Calculated properties

Q: What does DFT-PBEsol give for ordered Mg0.375Zn0.5Cd0.125S0.25Se0.25Te0.5 (P1)?
A: The average electron effective mass is 0.13 m_e.

Q: What does optPBE-vdW give for HfNb2VC4 (100) (I4/mmm) (8.9 Å thick film)?
A: The electronic density of states near the Fermi level (within about 0.2 eV) is 0.322 states/eV per atom.

Task: estimate the DFT-PBEsol result for a neutral Rh monovacancy (site 1 of 2) in BaRh3Ge2 (Imma) (calculated in a cell of 36 atoms).
Answer: electronic density of states near the Fermi level (within about 0.4 eV) 0.392 states/eV per atom

Q: What does DFT-PBEsol give for substitutional Sc on the Y site in Y2Pt3CuGa4 (C222) (substitution level 1/6)?
A: The substitutional energy is 0.71 eV.

Task: estimate the PET-OMAD-S (machine-learned potential) result for substitutional Ge on the B site in LiBC (lithium borocarbide) (P6_3/mmc) (substitution level 1/18).
Answer: substitutional energy 3.15 eV

Task: estimate the MEAM (force field) result for Mn2FeCo (100) (I4/mmm) (5.2 Å thick film).
Answer: surface energy 1.97 J/m²

Q: What does DFT (r2SCAN) give for Sc5MoN6 (C2/m)?
A: The cell parameter a is 5.443 angstrom, the b is 9.416 angstrom, the unit-cell parameter c is 5.447 angstrom, the mass per unit volume is 5.112 g/cm³, the ⟨d_NN⟩ is 2.199 angstrom and the cell angle beta (conventional cell) is 109.6 deg.

Q: What does DFT (r2SCAN) give for substitutional Cr on the Bi site in rhombohedral bismuth iron oxide (R3c) (substitution level 1/8)?
A: The cell spin magnetic moment is 3 Bohr magnetons and the highest spin magnetic moment among all atomic sites is 3.881 Bohr magnetons.